{"formula": "CsRbMgI4", "sg": "Cmmm", "xc": "DFT-PBEsol", "formation energy per atom [eV atom⁻¹]": -1.49}
{"formula": "HfScNO2", "sg": "I212121, orthorhombic", "xc": "TM", "remark": "doubtful: it includes the strain energy of another functional's geometry", "formation energy per atom [eV atom⁻¹]": -2.80}
{"formula": "AgBC4As4", "sg": "P-43m, cubic", "xc": "DFT (LDA)", "remark": "doubtful: it includes the strain energy of another functional's geometry", "formation energy per atom [eV atom⁻¹]": 1.52}
{"formula": "In2CdCs4Cl12", "sg": "R-3m, rhombohedral", "xc": "DFT-HSE06", "remark": "doubtful", "orientationally averaged effective hole mass (harmonic average) [m_e]": 1.843}